First-principles data

* low-density a-InGaZnO4 (ρ = 4.75 g/cm³), Ga atom (bonded to 4 O at 1.82 to 1.85 Å), defect-free, quenched sample 2: LAK on r2SCAN geometries (remark: such values missed their lab check; a learned potential made the glass) gallium-71 quadrupolar coupling C_Q 10.7 MHz